Calculated properties

Crystal & Space group & System & Functional & Result & measured \\
\hline
InBi & P4/nmm, #129 & - & PBEsol & lattice parameter a 4.881 Å; cell parameter along the c axis 4.914 Å; D_calc 9.187 g/cc; average nearest-neighbor distance ⟨d_NN⟩ 3.116 Å; average distance between Bi and its 4 nearest neighbours 3.116 Å & a = 5 Å (tetragonal PbO (B10) type, X-ray diffraction) \\
PtB & - & (11-20)-oriented slab, with a thickness of about 9 Å & PBEsol & lattice parameter a 5.315 Å; lattice constant b 5.595 Å; average nearest-neighbor distance ⟨d_NN⟩ 1.992 Å; thickness t measured between outermost atomic centres 7.524 Å & - \\
3R-AgGaO2 & - & Cr_Ga, 1 out of 7 & r2SCAN & lattice parameter a 2.992 Å; cell parameter along the c axis 18.62 Å; average distance from the dopant site to its 6 nearest neighbors 1.999 Å; relative change in volume per atom 0.021 % & - \\
LiGaSi2O6 clinopyroxene & C2/c, #15 & Bi_Si, 1 out of 8 & HSE06 & lattice parameter a 10.12 Å; lattice constant b 8.976 Å; cell parameter along the c axis 5.354 Å; average distance from the dopant site to its 4 nearest neighbors 2.087 Å; relative change in volume per atom 9.653 % & - \\
Na2PdNiO4 & P2/m, #10 & Cu_Pd, dopant: Cu, 16.7% & r2SCAN & lattice parameter a 5.302 Å; lattice constant b 3.027 Å; cell parameter along the c axis 5.506 Å; average distance from the dopant site to its 6 nearest neighbors 2.040 Å; relative change in volume per atom -1.026 % & - \\
wolframite-type ScNbO4 & - & Na_Nb, 1 out of 4 & HSE06 & lattice parameter a 4.751 Å; lattice constant b 5.867 Å; cell parameter along the c axis 5.237 Å; average distance from the dopant site to its 6 nearest neighbors 2.306 Å; relative change in volume per atom 5.264 % & - \\
scheelite LaNbO4 & - & Ru_Nb, 1 out of 8 & r2SCAN & lattice parameter a 5.400 Å; cell parameter along the c axis 11.65 Å; average distance from the dopant site to its 4 nearest neighbors 1.832 Å; relative change in volume per atom 0.014 % & - \\
Ca4NiO6 & R-3c, #167 & Pd_Ni, 1 out of 4 & r2SCAN & lattice parameter a 9.140 Å; cell parameter along the c axis 11.10 Å; average distance from the dopant site to its 6 nearest neighbors 2.018 Å; relative change in volume per atom 1.305 % & - \\